DFT results

Task: estimate the GFN1-xTB (tight binding) result for SnGe (F-43m).
Answer: ΔE relative to P2 138.0 meV atom⁻¹

Task: estimate the MEAM (force field) result for CuAu-type PtNi.
Answer: ΔE relative to P2 -36.40 meV atom⁻¹

Task: estimate the PET-OMat-S (machine-learned potential) result for VTiO4 (Imm2).
Answer: ΔE relative to P2 -69.59 meV atom⁻¹